β-Si3N4(0001) with NH2 and NH coverages of 6.0 and 6.0 nm⁻², band of the antisymmetric N-H stretch of hydrogen-bonded NH2 bonded to Hf and Si (one mode per cell) at the reacting site after the step N-H* + HfCl4 → N-HfCl3* + HCl, computational cell 1.5 nm² in area / rev-vdW-DF2 (remark: such values missed their lab check in r2SCAN+rVV10; the product may have lower forms) / harm. freq.: 3352 cm^-1
OH-terminated α-cristobalite SiO2(101) with 4.9 single Si-OH groups per nm², band of the rock of CH3 bonded to C (mixed with the skeletal bend at O bonded to two Al and C; skeletal bend at Al bonded to C and three O; the 5th highest in wavenumber of 5 such; 3 modes per cell) at the reacting site after the step O-SiMe3* + [AlMe2(OiPr)]2 → O-Al2Me3(OiPr)2* + SiMe4 (earlier: SiMe3(NMe2) binds at O-H and loses NMe2 as HNMe2), computational cell 1.6 nm² in area / PBEsol (remark: such values missed their lab check in r2SCAN+rVV10; the product may have lower forms; less sure, as it couples to atoms that were held) / intensity-weighted band centre (harmonic): 407 cm^-1
4H-SiC in P63mc, Mg on Si's site next to interstitial C, 4H polytype, charge -1, Cs symmetry, local vibrational mode: the only one, mainly a stretch of C-C / PBEsol at r2SCAN's lattice / harm. freq.: 1767 cm^-1
zinc-blende ZnSe in F-43m, interstitial H, charge -1, C2v symmetry, local vibrational mode: the highest of 3, an asymmetric Zn-H-Zn stretch / HSE06 at r2SCAN's lattice (remark: the structure may be metastable in r2SCAN) / harmonic mode frequency ω (64-site supercell, Brillouin zone sampled at one point): 1327 cm^-1
rutile GeO2, N_O, charge -1, C2v symmetry, local vibrational mode: the only one / HSE06 at r2SCAN's lattice (remark: its lab check passed, but had no case like this) / harm. freq.: 1004 cm^-1
adsorbate-free Ru(0001), band of the Mo-F stretch of F bonded to Mo and Ru (mixed with the skeletal bend at Mo bonded to five F and three Ru; skeletal bend at Ru bonded to F and 9 Ru; the lower in wavenumber of 2 such; one mode per cell) at the reacting site after the step MoF6 → MoF5* + F*, computational cell 1.0 nm² in area / rev-vdW-DF2 (remark: such values missed their lab check in r2SCAN+rVV10; the product may have lower forms) / harm. freq.: 378 cm^-1
zinc-blende CdTe, P_Te–P_Te pair, charge +2, C1 symmetry, local vibrational mode: the 6th highest of 7 found about its light atoms / r2SCAN / harm. freq.: 178 cm^-1
zinc-blende GaAs in F-43m, Se on As's site next to Si on As's site, charge 0, Cs symmetry, local vibrational mode: the 2nd highest of 3 / PBEsol at r2SCAN's lattice / harmonic mode frequency ω (64-site supercell, Brillouin zone sampled at one point): 394 cm^-1
hydroxylated bixbyite Y2O3(111), with 3.1 bridging OH per nm², band of the symmetric C-H stretch of CH3 bonded to Si (3 modes per cell) at the reacting site after the step O-H* + SiMe3(NMe2) → O-SiMe3* + HNMe2, 1.9 nm² cell / rev-vdW-DF2 (remark: such values missed their lab check in r2SCAN+rVV10; the product may have lower forms) / intensity-weighted band centre (harmonic): 2895 cm^-1
adsorbate-free Mo(110), band of the rock of CH3 bonded to Si (mixed with the rock of CH3 bonded to Mo and Si; the higher in wavenumber of 2 such; one mode per cell) at the reacting site after the step SiMe3(NMe2) → SiMe3* + NMe2*, computational cell 1.1 nm² in area / r2SCAN+rVV10 (remark: such values missed their lab check in r2SCAN+rVV10; the product may have lower forms) / harm. freq.: 819 cm^-1 / ν̃_harm with H replaced by ²H: 655 cm^-1
corundum (Al2O3), C_O–Hf_Al pair, charge 0, C1 symmetry, local vibrational mode: the only one / RPBE at r2SCAN's lattice (remark: its lab check passed, but had no case like this) / harm. freq.: 948 cm^-1
cubic InP in #216, Cd_In–P_In pair, charge +1, Cs symmetry, local vibrational mode: the highest of 9 found about its light atoms / HSE06 at r2SCAN's lattice (remark: further local modes may be missing) / harmonic mode frequency ω (64-site supercell, Brillouin zone sampled at one point): 413 cm^-1
bare monoclinic HfO2(-111), band of the antisymmetric Hf-O stretch of O bonded to three Hf and Mo (mixed with the Hf-F stretch of F bonded to Hf and Mo; one mode per cell) at the reacting site after the step MoF6 → MoF5* + F*, 1.3 nm² cell / rev-vdW-DF2 (remark: such values missed their lab check in r2SCAN+rVV10; other bonds also changed, which the equation doesn't show; the product may have lower forms; less sure, as it couples to atoms that were held) / harm. freq.: 543 cm^-1
H-terminated diamond(111) (one H per surface C atom), gain peak (mostly the antisymmetric C-H stretch of CH3 bonded to N; the lower in wavenumber of 2 such) in the infrared difference spectrum (after less before, reacting groups only, field normal to the surface, 20 cm-1 line width) of the step C-H* + Hf(NMe2)4 → C-Hf(NMe2)3* + HNMe2, computational cell 0.9 nm² in area / r2SCAN+rVV10 (remark: the product may have lower forms) / harm. freq.: 2967 cm^-1
Ir(111), with a quarter layer of O in fcc hollows (2×2), gain peak (mostly the O-H stretch of weakly hydrogen-bonded OH bonded to two Ir) in the infrared difference spectrum (after less before, reacting groups only, field normal to the surface, 20 cm-1 line width) of the step Ru(EtCp)2 → C14H17Ru* + H* (Ru(EtCp)2 dissociates at a C-H bond of an ethyl's CH3), 1.0 nm² cell / r2SCAN+rVV10 (remark: such values missed their lab check in r2SCAN+rVV10; the product may have lower forms) / harm. freq.: 3622 cm^-1
otherwise H-saturated Si(110) surface, band of the Si-H stretch of SiH bonded to Ge and two Si (one mode per cell) beside the reacting site before the step SiH4(g) → SiH3* + H* (at two bonded surface atoms (bare Ge and bare Ge)), computational cell 1.3 nm² in area / r2SCAN+rVV10 / harm. freq.: 2129 cm^-1 / anharmonicity-corrected wavenumber (Morse model): 2048 cm^-1 / ν̃_harm with H replaced by ²H: 1531 cm^-1